{"compound": "NiGa2", "space_group": "P-3m1", "system": "on the lattice of NiAl2", "method": "DFT-LDA", "remark": "doubtful", "mean Fermi velocity ⟨vF⟩ [10⁵ m/s]": 6.385}
{"compound": "MoWC2", "space_group": "P-3m1", "method": "DFT-LDA", "remark": "doubtful", "mean Fermi velocity ⟨vF⟩ [10⁵ m/s]": 3.640}
{"compound": "orthorhombic NbIr", "space_group": "#51", "system": "lattice parameters set to WIr values", "method": "r2SCAN meta-GGA", "remark": "doubtful", "mean Fermi velocity ⟨vF⟩ [10⁵ m/s]": 4.710}
{"compound": "hexagonal HfTiN₂", "space_group": "#187", "method": "r2SCAN meta-GGA", "remark": "doubtful", "mean Fermi velocity ⟨vF⟩ [10⁵ m/s]": 4.085}
{"compound": "cubic WNb", "space_group": "#221", "method": "optB88-vdW", "remark": "doubtful", "mean Fermi velocity ⟨vF⟩ [10⁵ m/s]": 8.601}
{"compound": "alpha-hafnium", "method": "DFT (PBEsol)", "remark": "doubtful", "mean Fermi velocity ⟨vF⟩ [10⁵ m/s]": 3.534}
{"compound": "TaGa3", "space_group": "I4/mmm", "system": "on the lattice of TaAl3", "method": "DFT (PBE)", "remark": "doubtful", "mean Fermi velocity ⟨vF⟩ [10⁵ m/s]": 3.627}
{"compound": "hcp Mg", "space_group": "P63/mmc", "method": "DFT-LDA", "remark": "doubtful", "mean Fermi velocity ⟨vF⟩ [10⁵ m/s]": 9.279}
{"compound": "hexagonal cobalt(II) telluride", "space_group": "#194", "method": "DFT (PBEsol)", "mean Fermi velocity ⟨vF⟩ [10⁵ m/s]": 3.733, "Drude plasma energy ħω_p averaged over directions [eV]": 4.869, "c-axis unscreened plasma energy [eV]": 5.068, "orientationally averaged ρλ figure of merit [10⁻¹⁶ Ω m²]": 9.856, "ρλ figure of merit for basal-plane transport [10⁻¹⁶ Ω m²]": 10.25, "ρλ along the c-axis [10⁻¹⁶ Ω m²]": 9.147}
{"compound": "Ag", "space_group": "Fm-3m", "measured": "plasma energy = 8.88 eV (Drude fit to reflectance)", "method": "r2SCAN meta-GGA", "mean Fermi velocity ⟨vF⟩ [10⁵ m/s]": 14.67, "Drude plasma energy ħω_p averaged over directions [eV]": 9.331, "orientationally averaged ρλ figure of merit [10⁻¹⁶ Ω m²]": 8.508}
{"compound": "hexagonal LiIr", "space_group": "#187", "method": "DFT (PBEsol)", "remark": "doubtful", "mean Fermi velocity ⟨vF⟩ [10⁵ m/s]": 4.892}
{"compound": "AuCu3-type YIn₃", "space_group": "#221", "system": "lattice parameters set to YSn₃ values", "method": "r2SCAN meta-GGA", "mean Fermi velocity ⟨vF⟩ [10⁵ m/s]": 7.027, "G_Hill [GPa]": 22.43, "E_VRH [GPa]": 58.11, "elastic tensor component C11 [GPa]": 78.41, "elastic tensor component C12 [GPa]": 31.72, "elastic tensor component C44 [GPa]": 21.84}